First-principles data

DFT-PBEsol run on RuNi3 [Pmmn] finished: volume = 11.1 Å³ per atom
DFT-PBE run on AgCuIn4 [I422], (100) slab, film thickness 6.8 Å (remark: doubtful) finished: density of states within about 0.2 eV of the Fermi level = 0.388 states/eV per atom
DFT-PBE run on CdZnTe2 [P3m1], (11-20) slab, film thickness 9.0 Å finished: electron affinity = 3.69 eV
revPBE run on BaCaF4 [R-3m], (11-20) slab, film thickness 4.1 Å finished: ionization potential = 6.41 eV
EAM (force field) run on Pt2Al3 [P-3m1], (0001) surface, 10.5 Å film finished: surface energy = 0.86 J/m²
DFT-PBEsol run on GaAl4P5 [Imm2] (remark: doubtful) finished: mean electron effective mass = 0.32 electron masses
rev-vdW-DF2 run on Ge8SSe5Te2 [Pm] finished: mean distance from Ge to its 3 nearest neighbours = 2.640 Å
MACE-MPA-0 (machine-learned potential) run on GeSi2 [Cm], neutral Si vacancy (site 8 of 8), Ge-rich environment, 36 atoms per supercell finished: formation energy = 2.44 eV
GW (G0W0 from PBEsol) run on MgZnHf2O6 [R3] finished: theoretical band gap = 5.97 eV
DFT-PBE run on α-Sr2VO4 [I4/mmm] (remark: doubtful: it includes the strain energy of another functional's geometry) finished: formation energy = -2.76 eV per atom
DFT-PBE run on rock-salt hafnium nitride [Fm-3m], neutral interstitial N, 32-atom supercell finished: largest shift of a host atom = 0.330 Å
DFT-PBEsol run on phenacite-type germanium nitride, neutral N vacancy (site 2 of 2), Ge-rich environment, 28 atoms per supercell finished: formation energy = 2.54 eV